At the rev-vdW-DF2 level, AlH2Cp adsorbed on Al-terminated NiAl(100) (remark: an adsorbate's ring lies on the surface, and has nearly left its metal) shows an Al–H bond length in the adsorbate of 1.75 Å.